DFT results

compound & case & functional & remark & result \\
\hline
F/H-terminated AlN(10-10) (one F per surface Al, one H per surface N) & etch step *NH + HI(g) → I (on 1 Al) + *NH-H (HI splitting its H-I bond), simulation box with 0.93 nm² in-plane area & r²SCAN+rVV10 & - & N-H distance at the transition state (a bond that the reaction forms) 1.14 Å; scissile I–H bond length in the transition structure 2.05 angstrom \\
clean (001)-oriented β-Mo2N slab & etch step *NH + HCl(g) → Cl (on 2 Mo) + *NH-H (HCl splitting its H-Cl bond; once the site has reacted with 1 HCl), periodic surface cell, 1.44 nm² in area & r²SCAN+rVV10 & r2SCAN+rVV10's magnetism here may be an artefact; the saddle covers only a later part of the step; the surface is metastable, as it has a lower form & r(N-H) at the TS, bond formed 1.34 angstrom; Cl-H separation at the saddle point (bond broken in the reaction) 5.81 angstrom; ω_imag at the TS, lower bound on its absolute value 1056 cm^-1 \\